We ran rev-vdW-DF2 on the band of the bend of OH bonded to two Al (the highest in wavenumber of 3 such; 5 modes per cell) at the reacting site before the step O-H* + MoCl5 → O-MoCl4* + HCl on hydroxyl-terminated α-Al2O3(0001) (15.3 μ-OH/nm²) (supercell cross-section 1.4 nm²) (remark: such values missed their lab check in r2SCAN+rVV10) and found that its harmonic vibrational frequency (intensity-weighted average) is 916 1/cm.

We ran r2SCAN+rVV10 on a loss peak (mostly the O-H stretch of weakly hydrogen-bonded OH bonded to Si; the lower in wavenumber of 2 such) in the infrared difference spectrum (after less before, reacting groups only, field normal to the surface, 20 cm-1 line width) of the step Hf-O-H* + ZrCl4 → Hf-O-ZrCl3* + HCl (earlier: HfCl4 binds at O-H and loses Cl as HCl, then H2O replaces the grafted group's Cl with OH, releasing HCl (three times)) on SiO2(101) (α-cristobalite, 4.9 single silanols/nm²) (supercell cross-section 1.6 nm²) (remark: such values missed their lab check in r2SCAN+rVV10; the product may have lower forms) and found that its vibrational frequency in the harmonic approximation is 3671 1/cm.